Calculated properties

With r2SCAN, we obtain for Ru [Fm$\bar{3}$m, cubic] (compression ∥ [111], all other σ$_{ij}$ = 0) a transverse strain (along [1-10], at 0.8% compressive strain) of 0.2 %, a transverse strain (along [1-10], at 2% compressive strain) of 0.4 % and a transverse strain (along [1-10], at 4% compressive strain) of 0.9 %. With transition-state theory on rev-vdW-DF2//r2SCAN+rVV10, we obtain for the reaction O-H* + O-AlMe2* → (O)2AlMe* + CH4 (later ligand exchange; following O-H* + AlMe3 → O-AlMe2* + CH4; the grafted Al is bonded to two O and one OH of the surface) on hydroxylated m-HfO$_{2}$(001) slab carrying 7.6 bridging OH groups per square nanometre (A$_{cell}$ = 1.06 nm²) (remark: r2SCAN+rVV10 missed its lab check on barriers) a log10 of the rate constant of crossing the barrier in s⁻¹ (100 °C) of 5.6, a log10 of the rate constant of crossing the barrier in s⁻¹ (200 °C) of 7.1, a log10 of the rate constant of crossing the barrier in s⁻¹ (300 °C) of 8.1 and a log10 of the rate constant of crossing the barrier in s⁻¹ (400 °C) of 8.7. With G0W0@ωB97X-D3(BJ)//ωB97X-D3(BJ), we obtain for gaseous WCl4(OH) (name: tetrachloro(hydroxo)tungsten) (remark: not checked against measurements) a binding energy of occupied level 7 (counted from the highest, with levels of like energy grouped) of 13.3 eV, a binding energy of occupied level 8 (counted from the highest, with levels of like energy grouped) of 13.5 eV, a binding energy of occupied level 9 (counted from the highest, with levels of like energy grouped) of 13.6 eV, a binding energy of occupied level 10 (counted from the highest, with levels of like energy grouped) of 13.7 eV, a binding energy of occupied level 11 (counted from the highest, with levels of like energy grouped) of 14.3 eV and a binding energy of occupied level 12 (counted from the highest, with levels of like energy grouped) of 14.4 eV. Calculations on a single S atom inserted into amorphous Ti$_{42}$Si$_{8}$N$_{50}$ (in one cell, at the highest saddle of the easiest endless path, with nearby atoms N 2.07, Si 2.14, Ti 2.29, Ti 2.55 Å away, without zero-point energy) with RPBE on rescaled r2SCAN geometries (remark: not checked against measurements; a cell of the glass isn't fully settled; the settled glass's own saddles weren't calculated, which makes the barrier unsure; a most stable site has a host atom moved to another place, and a lower one may have been missed; for H in metallic glasses such barriers are mostly above the measured ones; a learned potential made the glass) yield an activation energy of diffusion of 2.87 eV. With HSE06, we obtain for interstitial C next to interstitial H in 4H-SiC [P63mc] (net spin 1 μB at charge 0 and 0 μB at charge -1, in a metastable form at charge -1) (remark: such values missed their lab check) an emission width at 0 K (hole capture at charge -1) of 0.42 eV. Calculations on the aqueous reaction H2O + H16Ge10O (SMILES [OH][Ge]12[GeH2][GeH]3[GeH2][GeH]([GeH2][GeH]([GeH2]3)[GeH2]1)[GeH2]2) → H18Ge10O2 (SMILES [OH][Ge]1([OH])[GeH2][GeH]2[GeH2][GeH]([GeH3])[GeH2][GeH]([GeH2]2)[GeH2]1) (undissociated molecules at 1 mol/L in pure water, no explicit solvent) with r2SCAN-D4/SMD//B3LYP-D4 (remark: checked against only a few measurements) yield a Gibbs energy of reaction at 25 °C of 25.7 kJ/mol. With rev-vdW-DF2, we obtain for the transition state for diffusion of H into the Mo(100) surface (1.3 H atoms/nm², between its most stable site on the surface and that up to 2.15 Å deep) (remark: rough, as the saddle is mainly a motion of other atoms) a vibrational frequency of H in the fixed host (lower of two modes across the path) of 760 cm⁻¹ and a vibrational frequency of H in the fixed host (higher of two modes across the path) of 1487 cm⁻¹. Calculations on amorphous Ti$_{37}$Al$_{27}$C$_{36}$ with one added Pt atom (relaxed from the largest voids, site-averaged) with r2SCAN (remark: this method missed its lab check; a learned potential made the glass; an estimate, as the glass settled further at some sites; single hops understate the barrier to diffusion) yield a solution energy at the easiest hop's saddle (against bulk Pt) of -0.72 eV. With r2SCAN-D4//rev-vdW-DF2, we obtain for the sublimation Sn3(Me)6S3(s) → Sn3(Me)6S3(g) (crystal of discrete molecules packed in P21/c, 8 f.u. in the primitive cell) (remark: the same calculation in rev-vdW-DF2 missed its lab check on differences between like compounds) a sublimation enthalpy at 298 K of 102.8 kJ/mol. With ωB97M-V/SMD//B3LYP-D4, we obtain for H$_{3}$PO$_{4}$-mediated Ge–Se bond scission in the GeSe model cluster GeH$_{2}$(OH)-SeGeH$_{3}$ in water (microsolvated by 3 additional H2O, c(etchant) = 1 mol/L, direct path without an adduct) (remark: this method missed its lab check) an electronic energy of the reactant complex relative to the separated reactants of -48.9 kJ/mol and an electronic energy of the product complex relative to the separated reactants of -17.0 kJ/mol. Calculations on α-Ga$_{2}$O$_{3}$ (R-3c) with a 6.25% Ta fraction on the Ga sublattice (2.6×10²¹ cm⁻³) (periodic neutral impurities, r2SCAN lattice of the undoped host, spin-orbit coupling neglected) with HSE06 on r2SCAN geometries (remark: not checked against measurements; dopant states pin the Fermi level, so the carrier count is an estimate) yield a share of the conduction band edge on Ta of 1.0 % and a spin splitting of the conduction band edge (minority minus majority) of 0.055 eV. Calculations on an O atom (bonded to 3 In; 3.05 Å from the defect) at an O vacancy (charge 0; the missing O was bonded to 3 In; nearest metals In at 1.8 Å, In at 2.0 Å, In at 2.6 Å, In at 3.5 Å and In at 3.8 Å) in non-crystalline In$_{2}$O$_{3}$ with LAK on r2SCAN geometries (remark: such values missed their lab check; a learned potential made the glass; the structure isn't a minimum in HSE06) yield a quadrupole coupling C_Q of ¹⁷O of 5.19 MHz. With PBEsol, we obtain for the band of the Si-N stretch of NH2 bonded to Si (mixed with the Si-N stretch of NH2 bonded to Hf and Si; 2 modes per cell) at the reacting site before the step N-HfCl2(NH2)* + NH3 → N-HfCl(NH2)2* + HCl (earlier: HfCl4 binds at N-H and loses Cl as HCl, then NH3 replaces the grafted group's Cl with NH2, releasing HCl) on β-Si3N4(0001) with 6.0 NH2 and 6.0 NH per nm² (1.5 nm² cell) (remark: such values missed their lab check in r2SCAN+rVV10; less sure, as it couples to atoms that were held) a harmonic wavenumber (intensity-weighted mean) of 799 cm-1. With PBEsol ΔSCF on r2SCAN+rVV10 geometries, we obtain for a surface O atom (bonded to H and 2 Al, and to Ru of the adsorbate; donating 2 H bonds to O; level with the adsorbate-free surface's top heavy atom; one of 2 alike) beside the adsorbed product of the step O-H* + RuCp2 → O-Ru(C5H5)* + CpH on hydroxylated α-Al2O3(0001), with 15.3 bridging OH per nm² (coverage 0.73 per nm²) (remark: its lab check passed, but had no case like this; the product may have lower forms) a core-level O 1s binding-energy shift (relative to the substrate's own line) of 1.56 eV. With HSE06, we obtain for a pair made of a F atom occupying an O lattice site and an Ag atom occupying a Zn lattice site in ZnO (charge +1, spin 1/2, about Cs symmetry, nucleus: Ag with 3 O at 2.05 to 2.14 Å, part of the defect and with the most spin) (remark: transition-metal guests' couplings missed their lab check; the orbital term is left out, and may be large) an isotropic ¹⁰⁷Ag hyperfine coupling a of 80.3 MHz and an axial ¹⁰⁷Ag hyperfine coupling b (A∥ = a + 2b) of 28.0 MHz. Calculations on the reaction Rh(CH2CHCHCH2)(Cp)* → Rh(CH2CHCCH2)(Cp)* + H* on Rh(111) precovered with 1.9 (Cp) per nm² (slab cell with a surface area of 1.57 nm²) with harmonic transition-state theory on optB88-vdW//rev-vdW-DF2 (remark: the same calculation in rev-vdW-DF2 missed its lab check on clean surfaces' barriers; DFT didn't follow the whole path; may be too fast, as any rise to the separated fragments isn't counted) yield a log10 of the reaction probability per collision from the gas (300 °C, if the layer doesn't block it) of 0.0.